First-principles data

formula; space group; functional; result
Ta2ReS4Se2; P3m1; v2-sregTM; computed band gap 0.00 eV
Au4MnGa; Cmmm; DFT-PBEsol; heat of formation -0.10 eV atom⁻¹